Compound & Symmetry & Functional & Result & measured \\
\hline
C14H12N4PbS2 & Pc & r2SCAN+rVV10 & second-order elastic constant C44 11.7 GPa; second-order elastic constant C55 11.0 GPa; second-order elastic constant C66 9.7 GPa; second-order elastic constant C15 2.7 GPa; second-order elastic constant C25 1.7 GPa; second-order elastic constant C35 14.1 GPa & - \\
La7PBr12 & R-3 & r2SCAN+rVV10 & E_above_hull 26 meV/atom; cohesion energy 4.61 eV/atom; ρ 4.75 g/cc & - \\
ZrInSr2O6 & P21/c & r2SCAN & O 2p orbital occupancy per atom 5.0; normalized first moment of the occupied O 2p projected density of states about EF -1.47 eV & - \\
HfKCs2OF5 & I4mm & HSE06 & calculated bandgap energy 6.38 eV & - \\
Rb & I4/mmm & r2SCAN & calculated bandgap energy 0.00 eV & Rb (phase not stated): band gap 0 eV (a metal, no gap) \\
PaNiCsSe3 & P21/m & r2SCAN+rVV10 & volume per atom 29.0 A^3/atom & - \\
PuZnCl6 & P-31m & r2SCAN+rVV10 & hole effective mass in the ab plane 24 m_e; m*h,∥c 1.1 m_e & - \\
Y3RhZn & Fmmm & r2SCAN & color coordinate L* 78; redness (a*) 2; colour coordinate b* 9; colour coordinate C* (CIELAB) 9 & - \\
ZnNa2Si3O8 & P21 & r2SCAN & average Bader charge of Na 0.90 e; average Bader charge of Zn 1.35 e; average Bader charge of Si 3.33 e; average Bader charge of O -1.64 e & - \\
anhydrite (CaSO4) & Cmcm & r2SCAN & Ca-site Vzz -1.42 ×10²¹ V/m²; asymmetry parameter of the electric field gradient at Ca 0.73; magnitude of the Ca quadrupole coupling constant 1.40 MHz; frequency of the uppermost Ca NQR line 0.283 MHz; S-site Vzz -0.56 ×10²¹ V/m²; asymmetry parameter of the electric field gradient at S 0.22 & - \\
K2NaVOF5 & I4mm & r2SCAN+U & K-site Vzz 0.30 ×10²¹ V/m²; asymmetry parameter of the electric field gradient at K 0.22; magnitude of the K quadrupole coupling constant 0.433 MHz; frequency of the uppermost K NQR line 0.218 MHz; Na-site Vzz -0.155 ×10²¹ V/m²; asymmetry parameter of the electric field gradient at Na 0.00 & - \\
TeSe4 & Cc & r2SCAN+rVV10 & Te 5s orbital occupancy per atom 1.9; Te 5s-band center vs. VBM (occupied states) -11.82 eV; Te 5p orbital occupancy per atom 3.4; Te 5p-band center vs. VBM (occupied states) -4.23 eV; Se 4p orbital occupancy per atom 4.2; Se 4p-band center vs. VBM (occupied states) -3.05 eV & - \\